Relaxed structures from a DFT study of these cases:
- solid C7H21B3ClN5 (SMILES CN(C)B1N(C)B(Cl)N(C)B(N(C)C)N1C); molecular crystal
- gaseous C7H21B3ClN5 (SMILES CN(C)B1N(C)B(Cl)N(C)B(N(C)C)N1C)

They can include metastable forms, forms that only their symmetry keeps from distorting, and reference structures, such as a clean host or a free molecule. Many lattices were held, and may come from another functional.

The crystal (C7H21B3ClN5), relaxed in rev-vdW-DF2 with the lattice free:
{"group": "P2_1/c", "cell": {"a": 8.224, "b": 10.244, "c": 15.121, "beta": 93.33}, "sites": [["B", "4e", 0.1745, 0.5142, 0.9065], ["B", "4e", 0.2287, 0.7136, 0.9976], ["B", "4e", 0.2832, 0.0134, 0.5628], ["C", "4e", 0.0801, 0.7295, 0.8453], ["C", "4e", 0.1846, 0.21, 0.4708], ["C", "4e", 0.2008, 0.5818, 0.5909], ["C", "4e", 0.2751, 0.5547, 0.44], ["C", "4e", 0.3215, 0.0582, 0.7284], ["C", "4e", 0.4113, 0.6847, 0.1342], ["C", "4e", 0.4297, 0.2148, 0.629], ["Cl", "4e", 0.1195, 0.0583, 0.2997], ["H", "4e", 0.0246, 0.175, 0.684], ["H", "4e", 0.0348, 0.6794, 0.3731], ["H", "4e", 0.071, 0.2255, 0.4302], ["H", "4e", 0.1076, 0.5046, 0.5791], ["H", "4e", 0.154, 0.651, 0.6387], ["H", "4e", 0.1591, 0.745, 0.2911], ["H", "4e", 0.1695, 0.248, 0.0365], ["H", "4e", 0.1735, 0.0119, 0.9193], ["H", "4e", 0.2365, 0.5239, 0.233], ["H", "4e", 0.2715, 0.1413, 0.7652], ["H", "4e", 0.2821, 0.2364, 0.9392], ["H", "4e", 0.3106, 0.5337, 0.6222], ["H", "4e", 0.3139, 0.6059, 0.3811], ["H", "4e", 0.3568, 0.7125, 0.1965], ["H", "4e", 0.3663, 0.1998, 0.1563], ["H", "4e", 0.3783, 0.0076, 0.9649], ["H", "4e", 0.4401, 0.0317, 0.7627], ["H", "4e", 0.4512, 0.7052, 0.8334], ["H", "4e", 0.455, 0.2349, 0.5598], ["H", "4e", 0.4654, 0.7265, 0.6074], ["H", "4e", 0.49, 0.1147, 0.3496], ["N", "4e", 0.1662, 0.6526, 0.9153], ["N", "4e", 0.2205, 0.0699, 0.4788], ["N", "4e", 0.2319, 0.6462, 0.508], ["N", "4e", 0.2932, 0.6283, 0.068], ["N", "4e", 0.3374, 0.0948, 0.6365]]}

A free molecule (3 B, 7 C, 1 Cl, 21 H and 5 N atoms), relaxed in rev-vdW-DF2:
37
pbc="F F F"
H 2.947 1.86 -2
H 3.054 2.085 -0.237
H 2.108 3.224 -1.238
H -1.625 -0.632 -3.651
H 0.069 -1.112 -3.861
H -1.014 -2.117 -2.867
H -1.977 -0.46 1.62
H -0.847 0.708 2.351
H -0.538 -1.037 2.488
H 1.202 0.898 3.662
H 2.871 0.823 3.038
H 1.696 -0.425 2.562
H 1.312 3.427 0.934
H 2.757 3.095 1.936
H 1.147 3.213 2.691
H -1.705 -3.904 0.08
H -2.418 -2.84 1.322
H -0.649 -2.847 1.046
H -3.079 -1.109 -1.905
H -3.042 -2.895 -1.814
H -3.848 -1.946 -0.538
Cl 0.959 1.378 -3.685
B 0.555 0.744 -2.048
B 0.847 0.855 0.429
B -0.769 -0.814 -0.616
N 1.218 1.298 -0.909
N -0.369 -0.341 -1.935
N -0.183 -0.163 0.543
N 1.454 1.433 1.605
N -1.743 -1.869 -0.462
C 2.389 2.166 -1.106
C -0.759 -1.086 -3.141
C -0.916 -0.249 1.816
C 1.812 0.647 2.77
C 1.685 2.853 1.792
C -1.626 -2.903 0.548
C -2.976 -1.96 -1.221
